First-principles data

DFT-r2SCAN run on MgSe (P42/mnm) (remark: without LO-TO splitting) finished: top optical phonon = 316 cm⁻¹
SevenNet-0 (machine-learned potential) run on Zn4Mg6AuCu (Imm2) (remark: doubtful: the cell and its end members may not have kept one structure) finished: energy of mixing from AuMg3Zn2 and CuMg3Zn2 in the Amm2 structure = 5.151 meV/atom
HSE03 run on SnIn5Ni6 (R32), under +0.75% shear between [0001] and [1-100] finished: computed band gap = 0.00 eV
DFT-PBEsol run on HfNb3Ta2C6 (P3m1) finished: bulk modulus = 316 GPa
r²SCAN+rVV10 run on SnGe3SeTe3 (Pm), -1.5% biaxial strain in the (001) plane finished: lowest optical phonon at the zone centre (negative if imaginary) = 24.20 cm⁻¹
MACE-MPA-0+D3(BJ) (machine-learned potential) run on N (P63/mmc), at 1 GPa finished: lowest optical phonon at the zone centre (negative if imaginary) = -50.03 cm⁻¹
GLLB-SC run on GeSi2 (P-3m1), +1% biaxial strain in (0001), no Poisson relaxation finished: computed smallest direct gap = 1.549 eV
DFT-HSE06 run on Ru3Mn3NbTa2Ti3 (Cmm2) finished: energy of formation = -0.26 eV per atom
DFT-PBEsol run on Na4Be4AsP3 (I4mm), at 3 GPa finished: static permittivity = 12.0
WC run on IrAuS2 (R-3m) finished: computed smallest direct gap = 1.339 eV
r²SCAN+SOC run on GaAl3Mo4Zr4 (Amm2), ε_biax = +2.4% in the (001) plane finished: computed band gap = 0.00 eV
DFT-r2SCAN run on MoWTa (Amm2) finished: computed band gap = 0.00 eV